First-principles data

formula & symmetry & system & theory & thermopower at n = 10¹⁹ cm⁻³ and T = 300 K within the constant scattering time approximation [μV/K] & m*$_{cond}$ (10¹⁹ electrons/cm³, 300 K) [m0] & N$_v$*K* (n-type, 10¹⁹ cm⁻³, 300 K) & n-type PF_max (300 K, τ = 10 fs) [μW/(cm K²)] & n-type PF_max (best axis, 300 K, τ = 10 fs) [μW/(cm K²)] & peak σS² along the most favorable axis relative to σS² along the least favorable axis at equal n-type doping (300 K) \\
\hline
cubic GeTe & Fm-3m & temperature: 300, bands: hse06, doping: 19 & Boltzmann transport at a constant relaxation time (r2SCAN's bands fitted to HSE06's, with spin-orbit coupling) & -220 & 0.10 & 12.1 & 34.2 & 34.2 & 1.0 \\